Computed values

NbPt3 (P4/mmm) / PET-OMAD-S (machine-learned potential) (remark: without LO-TO splitting) / highest-frequency Γ mode without LO–TO splitting 233 cm-1
Heusler ZrPd2Al (Fm-3m) / EAM (force field) (remark: without LO-TO splitting) / highest-frequency Γ mode without LO–TO splitting 215 cm-1
C54 titanium digermanide (Fddd), uniaxial strain ∥ [001]: -1.5%, transverse dimensions constant / PET-OMAD-S (machine-learned potential) (remark: without LO-TO splitting) / highest-frequency Γ mode without LO–TO splitting 332 cm-1
1T-vanadium ditelluride (P-3m1), -4.5% equibiaxial strain in (0001) / rVV10 (remark: without LO-TO splitting) / highest-frequency Γ mode without LO–TO splitting 279 cm-1